Calculated properties

According to r2SCAN, Ga3Rh in Cmcm, No. 63 has an elastic constant (C44) of 36.9 GPa, an elastic constant (C55) of 81.8 GPa and an elastic constant (C66) of 57.9 GPa.

According to r2SCAN+U+rVV10, FeMn5O12 in C2/m, No. 12 has a Curie temperature of 77 K, a mean field temperature of 135 K, a Curie Weiss temperature of 122 K, a magnon bandwidth of 41 meV, a spin wave stiffness of 25 meV Å² and an exchange stiffness of 0.90 pJ/m.

At the r2SCAN level, RuZn13 in C2/m, No. 12 shows an energy of formation of -0.10 eV per atom.

According to r2SCAN, Ag2SnSb in C2/m has a resistivity times mean free path along worst axis of 22.8 ×10⁻¹⁶ Ω m².

At the r2SCAN level, In5LaMg in P4/mmm, No. 123 shows a permittivity at 633 nm (ε1) of -17 and a permittivity at 633 nm (ε2) of 17.

According to HSE06, Al2TiI4Br4 in C2/m has a sizes of the largest moments within atomic spheres (Ti) of 1.62 μB.

At the r2SCAN+rVV10 level, Fr3KO6Te2 in P-3m1, No. 164 shows a volume of 25.1 Å³ per atom.

According to r2SCAN, As2IrRhSr in I-4m2, No. 119 has a mean Bader basin volume (Sr) of 19.2 Å³, a mean Bader basin volume (Rh) of 17.7 Å³, a mean Bader basin volume (Ir) of 20.8 Å³ and a mean Bader basin volume (As) of 21.4 Å³.

At the r2SCAN level, Zr3Pt4 in R-3 shows a nearest neighbours (Zr–Pt) of 2.72 Å and a nearest neighbours (Pt–Pt) of 2.77 Å.

At the r2SCAN level, MgSiZn in Pnma, No. 62 shows an electrons per atom (filled shells, Zn 3d) of 10, a band centre from the Fermi level (filled shells, Zn 3d) of -8.14 eV, an electrons per atom (filled shells, Si 3p) of 4.3 and a band centre from the Fermi level (filled shells, Si 3p) of -3.30 eV.

At the r2SCAN level, Ge2La6S14Ti in P3, No. 143 shows an elastic constant (C11) of 108 GPa, an elastic constant (C12) of 38.0 GPa, an elastic constant (C13) of 47.2 GPa, an elastic constant (C33) of 92.9 GPa, an elastic constant (C44) of 37.1 GPa and an elastic constant (C14) of 1.6 GPa.

According to r2SCAN+rVV10, C16H17NO3 in P-1 has a mean Bader charge (C) of 0.25 e, a mean Bader charge (H) of 0.06 e, a mean Bader charge (O) of -1.21 e and a mean Bader charge (N) of -1.31 e.

At the r2SCAN level, BiCmO3 in C2/m, No. 12 shows a mean Bader charge (Bi) of 1.86 e, a mean Bader charge (Cm) of 2.09 e and a mean Bader charge (O) of -1.32 e.

According to r2SCAN+rVV10, TlCuScSe3 in P21/m has an interband ε2 (0.5 eV) of 26, an interband ε2 (0.75 eV) of 9.3, an interband ε2 (1 eV) of 4.9, an interband ε2 (1.25 eV) of 2.9, an interband ε2 (1.5 eV) of 1.8 and an interband ε2 (2 eV) of 2.0.

At the r2SCAN shifted to the HSE06 gap level, cubic disilver oxide shows a refractive index at long wavelengths of 2.40, an electronic permittivity of 5.74, a refractive index at 589 nm of 2.56, an onset of direct absorption at 1 per μm of 3.18 eV, a theoretical onset above band gap of 2.04 eV and an onset of direct absorption at 10 per μm of 3.56 eV. Experimentally, it has a refractive index of 2.7.

At the r2SCAN+rVV10 shifted to the HSE06 gap level, Ag2BaSe6Te2 in P-1, No. 2 shows a refractive index at 589 nm (at 16° from b) of 4.57, a refractive index at 589 nm (nearly perpendicular to the bc plane) of 4.79 and a refractive index at 589 nm (at 41° from c) of 5.10.

According to r2SCAN, CdF4KRb in I4mm, No. 107 has a nearest neighbours (Cd–F) of 2.20 Å, a nearest neighbours (K–F) of 2.62 Å and a nearest neighbours (Rb–F) of 2.64 Å.

According to r2SCAN, Ge5La3 in P-62c, No. 190 has an interband ε2 (0.5 eV) of 42, an interband ε2 (0.75 eV) of 29, an interband ε2 (1 eV) of 20, an interband ε2 (1.25 eV) of 24, an interband ε2 (1.5 eV) of 32 and an interband ε2 (2 eV) of 21.

At the r2SCAN level, AlCo2Nb2 in P4/mbm, No. 127 shows a mean spins with what they induce (Co) of 0.70 μB.

At the r2SCAN level, MgPd2In in P4/mmm shows a unscreened plasma energy of free electrons of 7.73 eV, a least unscreened plasma energy over polarisations of 7.31 eV, a lowest plasmon of 11.49 eV, a plasmonic quality −ε1/ε2 at 633 nm of 1.5, a sunlight absorbed by an opaque piece of 26 % and a daylight through a 10 nm film of 54 %.

At the r2SCAN level, NNb3 in Pnma, No. 62 shows a plasma frequency of 1.45 eV, a rms Fermi velocity of 2.12 ×10⁵ m/s, a resistivity times mean free path of 56.4 ×10⁻¹⁶ Ω m², a lowest plasma frequency of 1.37 eV, a highest plasma frequency of 1.59 eV and a resistivity times mean free path along best axis of 49.2 ×10⁻¹⁶ Ω m².

According to r2SCAN+U, La4MgO12Ti3 in P-1, No. 2 has a gap slope with pressure of -17.3 meV/GPa, a theoretical gap slope with log volume of 2.74 eV, a theoretical least direct gap slope with log volume of 2.48 eV, a log moment slope with log volume of 0.13 and a hydrostatic bulk modulus of 159 GPa.

According to r2SCAN, MgNiSn4 in I4/mcm, No. 140 has a resistivity times mean free path along worst axis of 19.4 ×10⁻¹⁶ Ω m².

At the r2SCAN+U level, rubidium iron molybdate in P-3, No. 147 shows a hole mass (in the ab plane) of 5.1 m_e.

At the r2SCAN+U level, barium chromate(V) in C2, No. 5 shows a net moment of 0.15 μB per atom.

According to r2SCAN, InSc3Zr3 in P63/m, No. 176 has an electrons outside the atoms per formula unit of 0.03.

According to r2SCAN, Au4Ba3Ca2 in C2/m, No. 12 has a resistivity times mean free path along worst axis of 35.9 ×10⁻¹⁶ Ω m².

According to r2SCAN+U, CrHg3O5 in Pca21, No. 29 has a mean Bader basin volume (Hg) of 22.0 Å³, a mean Bader basin volume (Cr) of 6.9 Å³ and a mean Bader basin volume (O) of 13.8 Å³.

At the r2SCAN+rVV10 level, As3Pd2Sr3 in Cmcm, No. 63 shows an absorption of a small sphere in water (400 to 700 nm) of 14 μm²/μm³ and an absorption of a small sphere in water (700 to 1350 nm) of 6.3 μm²/μm³.

At the r2SCAN level, Ta4GaC2S in P-6m2 shows an electrons per atom (filled shells, C 2p) of 3.3, a band centre from the Fermi level (filled shells, C 2p) of -5.57 eV, an electrons per atom (filled shells, S 3p) of 4.5 and a band centre from the Fermi level (filled shells, S 3p) of -6.43 eV.

According to r2SCAN, Ca3Sc2Si3O12 in Ia-3d has an elastic constant (C11) of 274 GPa, an elastic constant (C12) of 79.1 GPa and an elastic constant (C44) of 72.1 GPa.

At the r2SCAN level, BCrMo in Pmma, No. 51 shows a net moment of 0.17 μB per atom.